Simulation summary

Crystal; Method; Result
orthorhombic CaPtO₃ (110) on cubic ZnTe (110); r2SCAN+rVV10 with HSE06 band edges; "ΔEv (CaPtO₃ relative to ZnTe) -0.29 eV; ΔEc (CaPtO₃ relative to ZnTe) 0.78 eV"
Sc5Si3 on GaN(000-1); r²SCAN; interfacial energy γ -1.06 J m⁻²